Computed values

With LDA, we obtain for a (100) slab of NpAs$_2$ (P4/nmm) (7.8 Å thick layer) (remark: doubtful: it includes the strain energy of another functional's geometry) a surface energy per unit area of 1.60 J/m2.

Calculations on a (110) slab of CuZr$_2$Hf (P4/mmm) (11.1 Å thick layer) with mBEEF (remark: doubtful: it includes the strain energy of another functional's geometry) yield a surface energy per unit area of 1.68 J/m2.